Calculated properties

hexagonal lanthanum sesquioxide, Hᵢ–V_La center | r²SCAN (remark: the host may rearrange around v_La–H_i(+1); the host may rearrange around v_La–H_i(0)) | transition level above valence band (+1/0): 0.27 eV
wurtzite gallium mononitride (space group P6₃mc), Cd_Ga–Ca_Ga center | HSE06 | transition level above valence band (+1/0): 0.03 eV | transition level below conduction band (+1/0): 3.16 eV | transition level above valence band (0/-1): 0.40 eV | transition level below conduction band (0/-1): 2.79 eV | transition level above valence band (-1/-2): 1.31 eV | transition level below conduction band (-1/-2): 1.88 eV
β-gallium sesquioxide (space group C2/m), Ca_Ga–Al_Ga center | r²SCAN | transition level above valence band (+1/0): -0.10 eV | transition level above valence band (0/-1): 0.22 eV
trigonal InSiTe₃ (space group P-31m), point defect O_Te | HSE06 | transition level above valence band (+2/0): 0.25 eV | transition level below conduction band (+2/0): 0.70 eV
tetragonal magnesium zinc selenide MgZnSe₂ (space group P-4m2), point defect Li_Mg | r2SCAN+rVV10 with HSE06 band edges | transition level above valence band (0/-1): 0.61 eV | transition level below conduction band (0/-1): 2.33 eV
Cu2MgGeTe4 (space group I-42m), Ge on Mg's site | r2SCAN+rVV10 with HSE06 band edges (remark: further charges may be stable) | transition level above valence band (+2/+1): 0.12 eV | transition level below conduction band (+2/+1): 0.76 eV | transition level above valence band (+1/0): 0.38 eV | transition level below conduction band (+1/0): 0.50 eV
alpha-niobium(IV) oxide (space group I4₁/a), point defect V_O, crystallographic site 16f, atomic coordinates (0.12, 0.01, 0.26) | HSE06 (remark: further charges may be stable; The perfect crystal gains by a distortion that a defect or a carrier set off in another calculation, so it is probably unstable at 0 K, and these numbers are for the undistorted form) | transition level above valence band (-1/-2): 1.38 eV | transition level below conduction band (-1/-2): 0.11 eV
Ca2GeO4 (space group Pnma), interstitial Ca | HSE06 (remark: further charges may be stable) | transition level above valence band (+2/0): 4.24 eV | transition level below conduction band (+2/0): 1.25 eV
orthorhombic strontium gallium aluminum selenide Sr₂GaAlSe₅ (space group Cmc2₁), point defect Si_Ga | r2SCAN+rVV10 with HSE06 band edges (remark: further charges may be stable) | transition level above valence band (+1/-1): 2.16 eV | transition level below conduction band (+1/-1): 0.11 eV
wurtzite AlN (space group P63mc), interstitial N next to interstitial N | r²SCAN (remark: the host may rearrange around N_i–N_i(-4); N_i–N_i(-4) may not be converged) | transition level above valence band (-2/-4): 4.61 eV
tetragonal MgCu₂SiS₄ (space group I-42m), point defect P_Si | r2SCAN with HSE06 band edges | transition level above valence band (+1/0): 1.76 eV | transition level below conduction band (+1/0): 1.22 eV | transition level above valence band (0/-1): 1.88 eV | transition level below conduction band (0/-1): 1.10 eV | transition level above valence band (-1/-3): 2.63 eV | transition level below conduction band (-1/-3): 0.34 eV
monoclinic HfO2 (space group P21/c), Al on Hf's site next to In on Hf's site | PBE0 (remark: the host may rearrange around Al_Hf–In_Hf(0)) | transition level above valence band (0/-2): 1.95 eV